rutile (titanium(IV) oxide), Ag at an interstitial site | HSE06 (remark: a lower state may be missing; a charge may not be stable; the guest may have taken a host atom's site; this method missed its lab check on levels) | ZPL of the conduction-band-to-defect transition (initial charge state +2) 1.98 eV | E_rel (e⁻ capture at q = +2) 0.92 eV | mean phonon energy ħω for electron capture at q = +2 66 meV | lower bound on the Huang–Rhys factor S for electron capture in charge state +2 13.9 | classical electron capture barrier for charge state +2 0.31 eV | emission maximum assuming radiative electron capture by a center of charge +2 1.06 eV
P42/nmc Hf0.5Zr0.5O2 containing 6.25 cation% Ga, 6.25 cation% Sc and compensating vacancies on 3.12% of O sites, fully relaxed, single Hf14Zr14Ga2Sc2O62 SQS | r²SCAN (remark: not checked against measurements) | calculated E_gap (counting any defect levels) 4.47 eV
chlorine-assisted abstraction HCOOH* + Cl* → HCOO* + HCl* on Mo(110) precovered with 5.3 Cl per nm², 1.12 nm² surface supercell | RPBE//rev-vdW-DF2 (remark: an adsorbed state may be short-lived; the layer rearranges into a higher form than its reference, and a lower one may exist; only an estimate, as no saddle converged) | reverse Ea relative to isolated adsorbed products 0.60 eV
the reaction SiCl4* → SiCl3* + Cl* on Ni-terminated δ-Ni2Si(100) (axes b < a < c) | RPBE//rev-vdW-DF2 (remark: not checked against measurements) | ΔE of reaction with adsorbates at infinite separation -1.02 eV
the reaction IrCp(CO)2* → IrCp(CO)* + CO* on Ir(111) | harmonic transition-state theory on RPBE//rev-vdW-DF2 | log10 k_fwd (s⁻¹) at 200 °C 13.0 | log10 k_fwd (s⁻¹) at 300 °C 13.1 | log10 k_fwd (s⁻¹) at 400 °C 13.1 | log₁₀(k_−1/s⁻¹), reverse step, per site with θ = 1 for each reacting adsorbate, T = 300 °C 4.3 | log10 of the reactive uptake coefficient per gas-surface collision at T = 300 °C 0.0
hafnium zirconate (HfZrO4) (space group Pc, #7), N-on-O substitution, polar orthorhombic phase, Hf and Zr in alternate (001) planes, charge +2, spin 1/2, on the O site with 2 Hf and 1 Zr at a mean 2.11 Å, about C1 symmetry, nucleus: Zr with 7 O at 2.02 to 2.45 Å, 3.25 Å from the atom with the most spin | DD-PBE0 on HSE06 geometries (remark: the isotropic part is numerically unsure by about 3 MHz; the isotropic part lacks core polarization) | isotropic ⁹¹Zr HFCC -13.6 MHz
CCHC(C)O* fragmentation step giving CHC* + CCO* on an Ru(10-11) slab | r2SCAN+rVV10//rev-vdW-DF2 (remark: the same calculation in rev-vdW-DF2 missed its lab check) | activation energy from the adsorbed reactant 0.80 eV
clean (111) surface of platinum, reaction HfCl4 → HfCl3* + Cl* at a full inhibitor layer of ethanol (bound by EtOH → C2H5O* + ½ H2; 4.2 per nm²), less one molecule per cell,, 1.67 nm² surface unit cell | r2SCAN+rVV10 (remark: not checked against measurements; a lower path may exist; from a constrained structure, not a true saddle; the inhibitors move aside, over an unknown barrier) | ETS − E(separated reactants) -1.31 eV | barrier height measured from the adsorbed state 0.55 eV | TS energy on the inhibited surface relative to that on the uninhibited surface, each at its best site 0.37 eV
substitutional N on the O site in amorphous In-Ga-O (In:Ga = 3:1), parent site O, CN = 4: Ga (1.91 Å), In (2.20, 2.21, 2.33 Å) | DD-PBE0 (remark: a learned potential made the glass; not checked against measurements, and a related check on crystals missed; a single hole may be bound too weakly; one site in one model) | Ec − ε(+/0) 0.29 eV | Ec − ε(0/−) 1.62 eV | ε(+/0) − Ev 2.73 eV | ε(0/−) − Ev 1.40 eV
copper (Cu) (space group Fm-3m, #225), tensile axis ∥ [100], all other σij = 0 | r²SCAN | lateral strain ε_lat normal to the plane containing the load axis and [010] at 1% longitudinal tensile strain -0.4 % | lateral strain ε_lat normal to the plane containing the load axis and [010] at 2.5% longitudinal tensile strain -1.0 % | lateral strain ε_lat normal to the plane containing the load axis and [010] at 5% longitudinal tensile strain -1.8 % | lateral strain ε_lat normal to the plane containing the load axis and [010] at 7.5% longitudinal tensile strain -2.6 %
unsaturated Si bond (backing atoms Ge, Ge, O) in the vicinity of the boundary between HfO2/SiO2 and Si0.75Ge0.25(001) constrained to the Si in-plane lattice parameter, 0.4 Å into the Si0.75Ge0.25 from interface 4, the lower (001) face of Si0.75Ge0.25 against SiO2, total charge 0, reaction: Si• + NH3 → Si-NH2 + H | HSE06 (remark: one path at one site in one model; the bonds that change differ from those named; the released atom ends up bonded, not free; a doubtful saddle; no saddle lies above both ends; not checked against measurements) | energy of the transition state with respect to the neutral dangling bond plus free NH3 0.29 eV
copper dialuminide (CuAl2) (space group I4/mcm, #140), Fe-on-Al substitution | PBEsol | m_loc(Fe defect), sign relative to the total moment of the cell 2.37 μB